Calculated properties

Compound	Case	Method	Remark	Segregation energy from the film's middle (negative if favorable) [eV per La]
freestanding (111)-oriented Hf0.5Zr0.5O2 thin film 6 cation layers thick, cut from the ferroelectric orthorhombic Pca2_1 phase	polar axis c, Hf and Zr in alternate planes, with 1 × (OH⁻ added on the positive face and H⁺ added on the negative face), doped with 1 La for Hf and 1 interstitial H per 45 Å² cell, dopants in the outermost cation layer at the polarization's positive face	PBEsol on r2SCAN+rVV10 geometries	the same calculation in r2SCAN+rVV10 missed its lab check	-2.439
free-standing wurtzite (P6_3mc) AlN(10-10) slab with 6 cation layers	1 La (on Al) per 92 Å² 3×2 cell, clean faces, dopants in the first cation layer	PBEsol on r2SCAN+rVV10 geometries	the same calculation in r2SCAN+rVV10 missed its lab check	-3.921